Computed values

crystal & space group & system & functional & computed smallest direct gap [eV] \\
\hline
AgLuSe$_2$ & P2$_1$2$_1$2$_1$, orthorhombic & -1.2% uniaxial deformation along [100] & HSE06@PBE & 2.192 \\